| Formula | Space group | Case | Method | Remark | Result |
|---|---|---|---|---|---|
| 3C-silicon carbide | - | Au_C center | r2SCAN with HSE06 band edges | spin-orbit coupling matters here, and is left out; less sure for a partly filled d or f shell | (2+/+) thermodynamic transition level above the valence band edge 1.76 eV; (2+/+) thermodynamic transition level below the conduction band edge 0.47 eV |
| HfO2 | Pca21 | interstitial As | DD-RSH-CAM | a lower state may be missing; not converged with the cell's size; this method missed its lab check | (3+/+) thermodynamic transition level above the valence band edge 3.96 eV; (3+/+) thermodynamic transition level below the conduction band edge 3.14 eV |